| Crystal | Space group | Theory | Remark | Result |
|---|---|---|---|---|
| BaSrHfS4 | Cmmm | PBEsol | - | calculated band gap 0.55 eV |
| B3 titanium(IV) carbide | - | HSE06 | doubtful: it includes the strain energy of another functional's geometry | relative energy (rocksalt phase = 0) 715.9 meV atom⁻¹ |